DFT results

formula & system & functional & remark & result \\
\hline
(0001) surface of GaN with an F : top-Ga ratio of 3 : 4, loaded with 1.9 HF/nm² & reaction HF(g) → HF(surface, split or whole), 1.05 nm² supercell & HSE06//r2SCAN+rVV10 & not checked against measurements; a rebuilt layer, which a real surface needn't reach; the polar slab has an unscreened field & mean reaction energy (from zero up to this coverage) -1.28 eV; mean reaction energy (from 1.0 per nm² up to this coverage) -1.68 eV \\
diamond(100)-(2×1), with one H on each dimer atom, after replacing 15.8 H per nm² by Br & reaction H(surface) + HBr(g) → Br(surface) + H2(g), 1.01 nm² supercell & HSE06//r2SCAN+rVV10 & r2SCAN+rVV10 missed its lab check on metals; a rebuilt layer, which a real surface needn't reach & mean reaction energy (from zero up to this coverage) 2.54 eV; mean reaction energy (from 11.9 per nm² up to this coverage) 3.58 eV \\
initially bare surface of amorphous Al2O3 with sulfur replacing 14.4 oxygen atoms per square nanometer & reaction O(surface) + H2S(g) → S(surface) + H2O(g), 1.11 nm² supercell & rev-vdW-DF2//r2SCAN+rVV10 & not checked against measurements; a rebuilt layer, which a real surface needn't reach; one patch of a glass that a learned potential made; the slab may be too thin & mean reaction energy (from zero up to this coverage) 0.75 eV; mean reaction energy (from 9.9 per nm² up to this coverage) 0.98 eV \\
initially unpassivated 4H-SiC(11-20) with 11.2 nm⁻² adsorbed Cl & reaction Cl(g) → Cl(surface), 1.07 nm² supercell & r2SCAN+rVV10 & this method missed its lab check on metals; a rebuilt layer, which a real surface needn't reach & mean reaction energy (from zero up to this coverage) -3.34 eV \\
initially unpassivated tungsten (110) surface with bromine adsorbed to an areal density of 1.2 atoms/nm² & reaction Br(g) → Br(surface), 0.85 nm² supercell & rev-vdW-DF2//r2SCAN+rVV10 & r2SCAN+rVV10 missed its lab check & mean reaction energy (from zero up to this coverage) -3.88 eV \\
germanium (110) surface, fully hydrogen-terminated with one H per top Ge atom, after adsorbing 8.8 H per nm² & reaction H(g) → H(surface), 1.36 nm² supercell & HSE06//r2SCAN+rVV10 & r2SCAN+rVV10 missed its lab check on metals; a rebuilt layer, which a real surface needn't reach & mean reaction energy (from zero up to this coverage) -2.08 eV \\
Si(100) 2×1 with both atoms of every dimer bearing one Br, and F in place of 0.8 Br per nm² & reaction Br(surface) + HF(g) → F(surface) + HBr(g), 1.18 nm² supercell & HSE06//r2SCAN+rVV10 & r2SCAN+rVV10 missed its lab check on metals & mean reaction energy (from zero up to this coverage) -0.23 eV \\